We ran r2SCAN+D3(BJ) on Al3 As1 B3 N5 in Cm, #8 and found that its average distance from the As site to its 3 nearest neighbors is 1.976 Å.
We ran r²SCAN on As4 Ca1 Cu4 Mg1 Sr2 in C2/m, #12 and found that its average distance from the As site to its 3 nearest neighbors is 2.419 Å.